Calculated properties

We ran r2SCAN meta-GGA on cubic Nd2Pd2O7 in Fd-3m, no. 227 and found that its volume per atom is 12.7 Å^3/atom.